DFT results

We ran PBEsol (partly with r2SCAN force constants) + T-matrix and Boltzmann transport on C on Zn's site in zinc-blende ZnSe (space group F-43m) (neutral, 1e20 defects/cm³, 300 K, relaxation-time approximation) (remark: the same calculation in r2SCAN missed its lab check; from a small supercell, whose images affect the defect strongly) and found that its phonon frequency (below which 50% of the heat is carried) is 1.1 THz and its phonon mean free path (below which 50% of the heat is carried) is 76 nm.
We ran r2SCAN + T-matrix and Boltzmann transport on Er on Ge's site in zinc-blende GeSi (ordered model, charge +1, Er relaxed off the site, no free-carrier scattering, 1e20 defects/cm³, 300 K, relaxation-time approximation) (remark: this method missed its lab check on dopants that give free carriers; the real, disordered material conducts heat much less well; sensitive to a small gap between the defect's levels) and found that its phonon frequency (below which 50% of the heat is carried) is 1.2 THz and its phonon mean free path (below which 50% of the heat is carried) is 260 nm.
We ran r2SCAN + T-matrix and Boltzmann transport on the Ce<sub>Zn</sub> defect in wurtzite zinc monoxide (space group P6<sub>3</sub>mc) (defects of charge +2 at 1×10²⁰ cm⁻³, 300 K, single-mode relaxation time approximation, no scattering by free electrons or holes) (remark: this method missed its lab check on dopants that give free carriers; the defect's scattering is probably a little low) and found that its phonon frequency (below which 50% of the heat is carried) is 2.6 THz and its phonon mean free path (below which 50% of the heat is carried) is 29 nm.
We ran r2SCAN + T-matrix and Boltzmann transport on Ti on C's site in 4H-SiC (space group P63mc) (4H polytype, hexagonal (h) C site, charge +1, 1 unpaired electron, Ti relaxed off the site, like an interstitial beside a vacancy, no free-carrier scattering, 1e20 defects/cm³, 300 K, relaxation-time approximation) (remark: this method missed its lab check on dopants that give free carriers; the defect's scattering is probably a little low; leaves out scattering by the defect's spin or reorientation) and found that its phonon frequency (below which 50% of the heat is carried) is 2.4 THz and its phonon mean free path (below which 50% of the heat is carried) is 2200 nm.
When the Cr<sub>i</sub> defect in alpha-germanium (charge state +1, 5 unpaired electrons, free-carrier scattering neglected, defect concentration 1 × 10²⁰ cm⁻³, T = 300 K, RTA) is calculated with HSE06 (partly with r2SCAN force constants) + T-matrix and Boltzmann transport (remark: the same calculation in r2SCAN missed its lab check on dopants that give free carriers; leaves out scattering by the defect's spin or reorientation), the phonon frequency (below which 50% of the heat is carried) is 1.1 THz and the phonon mean free path (below which 50% of the heat is carried) is 910 nm.
We ran r2SCAN + T-matrix and Boltzmann transport on the Cd<sub>In</sub> defect in c-diindium trioxide (In(C2) site, q = -1, without phonon-carrier scattering, n<sub>def</sub> = 1e20 cm⁻³, T = 300 K, RTA) (remark: this method missed its lab check on dopants that give free carriers; the defect's scattering is probably a little low) and found that its phonon frequency (below which 50% of the heat is carried) is 1.5 THz and its phonon mean free path (below which 50% of the heat is carried) is 120 nm.
We ran HSE06 (partly with r2SCAN force constants) + T-matrix and Boltzmann transport on the W<sub>Al</sub> defect in wurtzite aluminium nitride (space group P6<sub>3</sub>mc) (net charge +2, 1 unpaired e⁻, 1E20 defects/cc, temperature 300 K, relaxation-time approx., free-carrier scattering omitted) (remark: the same calculation in r2SCAN missed its lab check on dopants that give free carriers; the defect's scattering is probably a little low; leaves out scattering by the defect's spin or reorientation; from a small supercell, whose images affect the defect strongly; the force constants are rough) and found that its phonon frequency (below which 50% of the heat is carried) is 6.8 THz and its phonon mean free path (below which 50% of the heat is carried) is 38 nm.
We ran PBEsol (partly with r2SCAN force constants) + T-matrix and Boltzmann transport on the Cu<sub>Ga</sub> defect in zincblende gallium(III) antimonide (defects of charge -2 at 1×10²⁰ cm⁻³, 300 K, single-mode relaxation time approximation, no scattering by free electrons or holes) (remark: the same calculation in r2SCAN missed its lab check on dopants that give free carriers; the defect's scattering is probably a little low; the host's gap nearly or wholly closes in this functional) and found that its phonon frequency (below which 50% of the heat is carried) is 1.1 THz and its phonon mean free path (below which 50% of the heat is carried) is 400 nm.
We ran PBEsol (partly with r2SCAN force constants) + T-matrix and Boltzmann transport on a vacant N lattice site in hexagonal indium mononitride (defects of charge +1 at 1×10²⁰ cm⁻³, 300 K, single-mode relaxation time approximation, no scattering by free electrons or holes) (remark: the same calculation in r2SCAN missed its lab check on dopants that give free carriers; the defect's scattering is probably a little low; the host's gap nearly or wholly closes in this functional; a lower structure may have been missed; this charge state may not be the stable one) and found that its phonon frequency (below which 50% of the heat is carried) is 1.4 THz and its phonon mean free path (below which 50% of the heat is carried) is 150 nm.
When Ce on Ga's site in beta-Ga2O3 (space group C2/m) (octahedral Ga site, charge +1, no free-carrier scattering, 1e20 defects/cm³, 300 K, relaxation-time approximation) is calculated with r2SCAN + T-matrix and Boltzmann transport (remark: this method missed its lab check on dopants that give free carriers; the defect's scattering is probably a little low), the phonon frequency (below which 50% of the heat is carried) is 2.2 THz and the phonon mean free path (below which 50% of the heat is carried) is 41 nm.
We ran r2SCAN + T-matrix and Boltzmann transport on interstitial B in zinc-blende GaP (space group F-43m) (charge +1, no free-carrier scattering, 1e20 defects/cm³, 300 K, relaxation-time approximation) (remark: this method missed its lab check on dopants that give free carriers; the defect's scattering is probably a little low) and found that its phonon frequency (below which 50% of the heat is carried) is 1.2 THz and its phonon mean free path (below which 50% of the heat is carried) is 440 nm.
When the La<sub>C</sub> defect in cubic diamond (carbon) (RTA solution at 300 K, charge-neutral centers with 1 unpaired electron, N<sub>def</sub> = 1×10^20 cm^-3) is calculated with HSE06 (partly with r2SCAN force constants) + T-matrix and Boltzmann transport (remark: the same calculation in r2SCAN missed its lab check; leaves out scattering by the defect's spin or reorientation; rough, as its electronic state depends on the k-points; the force constants are rough), the phonon frequency (below which 50% of the heat is carried) is 12 THz and the phonon mean free path (below which 50% of the heat is carried) is 130 nm.
When the Cr<sub>Al</sub> defect in zincblende aluminum monophosphide (space group F-43m) (charge state +1, 2 unpaired electrons, free-carrier scattering neglected, defect concentration 1 × 10²⁰ cm⁻³, T = 300 K, RTA) is calculated with r2SCAN + T-matrix and Boltzmann transport (remark: this method missed its lab check on dopants that give free carriers; the defect's scattering is probably a little low; leaves out scattering by the defect's spin or reorientation), the phonon frequency (below which 50% of the heat is carried) is 2.5 THz and the phonon mean free path (below which 50% of the heat is carried) is 300 nm.
When the Fe<sub>i</sub> defect in α-aluminum(III) oxide (net charge +3, 1 unpaired e⁻, 1E20 defects/cc, temperature 300 K, relaxation-time approx., free-carrier scattering omitted) is calculated with PBEsol (partly with r2SCAN force constants) + T-matrix and Boltzmann transport (remark: the same calculation in r2SCAN missed its lab check on dopants that give free carriers; the defect's scattering is probably a little low; leaves out scattering by the defect's spin or reorientation; sensitive to a small gap between the defect's levels), the phonon frequency (below which 50% of the heat is carried) is 3.8 THz and the phonon mean free path (below which 50% of the heat is carried) is 62 nm.
We ran r2SCAN + T-matrix and Boltzmann transport on the Al<sub>i</sub> defect in rocksalt magnesium monoxide (defects of charge +1 at 1×10²⁰ cm⁻³, 300 K, single-mode relaxation time approximation, no scattering by free electrons or holes) (remark: this method missed its lab check on dopants that give free carriers; the defect's scattering is probably a little low) and found that its phonon frequency (below which 50% of the heat is carried) is 5.4 THz and its phonon mean free path (below which 50% of the heat is carried) is 19 nm.